HSE06 on r2SCAN geometries predicts that an O atom (bonded to 1 In and 2 Ga at 1.82 to 2.04 Å) in amorphous In-Ga-O with In:Ga = 2:1 (pristine, quenched model 7) (remark: such values missed their lab check; a learned potential made the glass) has a nuclear quadrupole coupling constant C_Q of ¹⁷O of 5.99 MHz.